## α-cristobalite SiO₂(101) slab bearing 4.9 single silanols (≡Si-OH) per square nanometer of surface, band of the symmetric Si-C stretch of CH3 bonded to Si (mixed with the symmetric Si-O stretch of O bonded to two Si; one mode per cell) at the reacting site before the step O-SiMe3* + SiH(NMe2)3 → O-SiH(NMe2)2* + SiMe3(NMe2) (earlier: SiMe3(NMe2) binds at O-H and loses NMe2 as HNMe2), cell area 1.6 nm²
PBEsol results
mean length of the stretching bonds: 1.864 Å